Calculated properties

* tetragonal BaFe2As2(101) (I4/mmm, no. 139), thickness t = 3.7 Å: GGA-PBEsol mean distance to the closest neighbouring atom 2.505 Å, z_max − z_min of the slab's atomic positions 2.807 Å, shortest nearest-neighbor distance 2.308 Å
* WMoSe4 (C2/m, no. 12), 2D slab, 3L: HSE06@PBE electron affinity χ 3.58 eV
* cubic Mg2Sn(110), thickness t = 11.9 Å: SevenNet-0 (machine-learned potential) surface energy per unit area 0.59 J/m2
* TiPtSi (F-43m, no. 216), neutral point defect Ti_Pt, periodic cell with 24 atoms: r²SCAN highest spin moment of any atom 1.333 μB
* Si3CGe2 (I-4m2, no. 119): GGA-PBEsol heat of formation 0.36 eV atom⁻¹
* wurtzite ZnS (P6_3mc, no. 186), point defect P_S, substituted fraction x = 1/18: r²SCAN energy of substitution 2.73 eV
* InAl2P3(11-20) (P3m1, no. 156), thickness t = 6.0 Å: HSEsol calculated VBM–CBM gap 1.26 eV
* Nb2WMo (Cmm2, no. 35): GGA-PBE calculated VBM–CBM gap 0.00 eV